DFT results

GW (G0W0@PBEsol) gives a 2D sheet of CdI2-type CaI2 (space group P-3m1, no. 164) (4 layers) a calculated bandgap of 6.26 eV. In the lab, bulk CaI2 (P-3m1) shows a band gap of 6.0 eV.

DFT (PBEsol) gives a substitutional scandium impurity at the platinum site in Cu3Au-type TiPt3 (3.7% Sc) an electronic density of states near the Fermi level (within about 0.4 eV) of 0.726 states/eV per atom.

DFT (PBEsol) gives the (110) surface of Ir4Rh5Ni (space group P4/mmm) (5.7 Å film) a calculated bandgap of 0.00 eV.

r2SCAN meta-GGA gives Nb2CuCS2 (space group P3m1) an electronic density of states near the Fermi level (within about 0.2 eV) of 0.247 states/eV per atom.

HSE06 hybrid DFT gives the (100) surface of SrMnSi (space group P4/nmm) (3.9 Å film) a calculated bandgap of 0.00 eV.

r2SCAN meta-GGA predicts that Mg1 O2 Sr1 (space group P3_121, no. 152) has an orientationally averaged effective hole mass (harmonic average) of 3.309 m_0, a G_VRH of 42.25 GPa, an E_Hill of 110.4 GPa, a single-crystal elastic constant C11 of 159.8 GPa, a single-crystal elastic constant C12 of 78.56 GPa and a single-crystal elastic constant C13 of 58.25 GPa.

r2SCAN meta-GGA gives a neutral Mo-on-Zr antisite in Zr2Mo3Si4 (space group P21/c) (36-atom cell, from the pure elements) an E_form of 2.47 eV.

r2SCAN meta-GGA gives Cu substituting for Cr in Nb6MoCr (space group I4/mmm) (1 in 4) an electronic density of states near the Fermi level (within about 0.4 eV) of 1.008 states/eV per atom.

r2SCAN meta-GGA gives a substitutional zinc impurity at the nickel site (site 2 of 3) in Ga3 Ni4 Sn1 Sr2 (space group C222, no. 21) (1 in 12) an electronic density of states near the Fermi level (within about 0.4 eV) of 0.570 states/eV per atom.

DFT-LDA predicts that a (11-20)-oriented H5 K1 Rb4 surface (space group R-3m, no. 166) (6.2 Å film) has an ionization potential (IP) of 3.00 eV.

r2SCAN meta-GGA gives a substitutional cadmium impurity at the indium site in Al1 In1 Mg1 Te4 (space group I-4, no. 82) (1 in 5) an a-axis length of 6.212 Å, a lattice parameter c of 12.36 Å, an avg. dopant–NN distance (4 neighbors) of 2.838 Å and a per-atom volume change ΔV/V0 of -0.673 %.

HSE06 hybrid DFT predicts that the (110) surface of ZrRuFeSn (space group F-43m) (8.9 Å film) (remark: doubtful: this k-mesh is coarse for a metal) has a WF of 4.07 eV.